HSE06 run on BaPbZr2O6 (Amm2) finished: net magnetic moment μ = 0.0 μ_B/atom